Q: What does PBEsol give for monoclinic Sn3SSe2 in C2/c, no. 15?
A: The E_f is -0.45 eV/atom.